crystal  symmetry  system  functional  result  experiment
strontium lanthanum gallium oxide (SrLa2Ga2O7)  I4/mmm, no. 139  -  PBE0  calculated minimum direct band gap 3.54 eV; crystal density 6.31 g/cm^3; formation energy ΔE_cp relative to the most competing phases 111 meV per atom  -
manganese molybdenum chloride (MnMoCl6)  R-3, no. 148  -  r2SCAN+rVV10  magnetic moment 0.38 μB per atom  -
AuTeCl7  P-1  -  r2SCAN+D4  E_form -0.65 eV atom⁻¹  -
aluminum tantalum oxide (AlTaO4)  C2/m, no. 12  -  r2SCAN  crystal density 6.41 g/cm^3; formation energy ΔE_cp relative to the most competing phases 10 meV per atom; cohesive energy E_c 7.00 eV atom⁻¹  AlTaO4 (alumotantite, Pbcn): density = 7.47 g/cm³
Zr5Ir5Bi3Sb2  Imm2  -  r2SCAN+D4  magnetic moment 0.00 μB per atom  -
BeV2SiO8  P-4, no. 81  -  r2SCAN  E_form -2.67 eV atom⁻¹  -
cesium nickel fluoride (Cs2NiF5)  P4/mmm, no. 123  -  PBE+U  crystal density 3.93 g/cm^3  -
CaPbF6  R-3  -  PBE  crystal density 3.81 g/cm^3; formation energy ΔE_cp relative to the most competing phases -73 meV per atom; cohesive energy E_c 4.16 eV atom⁻¹  -
RbPb2Lu4Te3  R-3m  -  r2SCAN  magnetic moment 0.00 μB per atom  -
LaMn4Sn2 intermetallic  P4/nmm, no. 129  -  r2SCAN  crystal density 6.59 g/cm^3; formation energy ΔE_cp relative to the most competing phases 18 meV per atom; cohesive energy E_c 3.65 eV atom⁻¹; total density of states (TDOS) at E_F 0.52 per eV per atom  -
potassium europium titanium oxide (KEuTi2O6)  P4/mmm, no. 123  -  r2SCAN  magnetic moment 0.60 μB per atom  -
manganese cobalt silicide (Mn3Co8Si5)  Pm-3m, no. 221  -  r2SCAN  crystal density 7.46 g/cm^3; formation energy ΔE_cp relative to the most competing phases 5 meV per atom; cohesive energy E_c 4.91 eV atom⁻¹; total density of states (TDOS) at E_F 0.19 per eV per atom  -
LiBOF2  C2221  -  rev-vdW-DF2  E_form -2.85 eV atom⁻¹  -
rubidium molybdenum chloride (RbMoCl6)  Cm, no. 8  -  r2SCAN+U  E_form -1.27 eV atom⁻¹  -
KLiBeCl4  Ama2  -  PBE  crystal density 1.81 g/cm^3; formation energy ΔE_cp relative to the most competing phases -7 meV per atom; cohesive energy E_c 3.47 eV atom⁻¹  -
thallium nickel cobalt chloride (Tl2NiCoCl6)  P4/mmm, no. 123  -  r2SCAN+U  E_form -1.08 eV atom⁻¹  -
Li2Th3Sb2O4  I4/mmm, no. 139  -  r2SCAN  calculated bandgap 0.73 eV  -
Tl2AgBiF6  P21/c  -  r2SCAN  E_form -2.00 eV atom⁻¹  -
hafnium tantalum oxide (Hf2Ta2O9)  P-1, no. 2  -  r2SCAN  crystal density 10.78 g/cm^3; formation energy ΔE_cp relative to the most competing phases 17 meV per atom; cohesive energy E_c 7.57 eV atom⁻¹  -
LiMgCo4 intermetallic  F-43m, no. 216  -  r2SCAN  crystal density 5.73 g/cm^3; cohesive energy E_c 3.60 eV atom⁻¹; total density of states (TDOS) at E_F 0.658 per eV per atom  -
barium manganese palladium oxide (Ba8Mn13Pd3O40)  P2/m, no. 10  -  r2SCAN+U  volume 13.0 Å3/atom  -
cerium nickel boride (CeNi4B)  P6/mmm, no. 191  -  PBE  volume 12.7 Å3/atom  -
vanadium oxide (V3O2)  P21/m, no. 11  -  r2SCAN  volume 10.4 Å3/atom  -
magnesium platinum tungsten oxide (MgPt2WO8)  C2/m, no. 12  ISPIN = 1  r2SCAN  calculated minimum direct band gap 0.76 eV  -
Ti2TcGa  P4/mmm  -  r2SCAN  crystal density 7.21 g/cm^3; formation energy ΔE_cp relative to the most competing phases -25 meV per atom; cohesive energy E_c 5.24 eV atom⁻¹; total density of states (TDOS) at E_F 0.33 per eV per atom  -
Mg(BF4)F  Cmc21, no. 36  -  r2SCAN+U  magnetic moment 0.00 μB per atom  -
sodium manganese fluoride (NaMn2F6)  P42nm, no. 102  -  r2SCAN+U  max. atomic moment 4.12 μB; magnetization 0.00 T; E(lowest non-FM order) − E(FM) -16.2 meV per magnetic atom  -
corundum-type Mn2O3  R-3c, no. 167  -  r2SCAN+U  crystal density 5.08 g/cm^3; formation energy ΔE_cp relative to the most competing phases 63 meV per atom; total density of states (TDOS) at E_F 0.29 per eV per atom  Mn2O3 (cubic, Ia-3): density = 4.81 g/cm³
iron chloride (FeCl2)  R-3, no. 148  -  PBE  calculated minimum direct band gap 0.26 eV  -
Lu5CuPb3 intermetallic  P63/mcm, no. 193  -  r2SCAN  E_form -0.52 eV atom⁻¹  -
NbMoBe4 intermetallic  P63mc, no. 186  -  r2SCAN  E_form -0.29 eV atom⁻¹  -
iridium platinum boride (Ir2Pt7B)  P-6m2, no. 187  -  PBEsol  logarithmic average phonon frequency ω_log 11.6 meV; London magnetic penetration depth of the defect-free crystal 39 nm; coherence length ξ of the defect-free superconductor 452 nm; λ × mean-squared phonon energy 109 meV²  -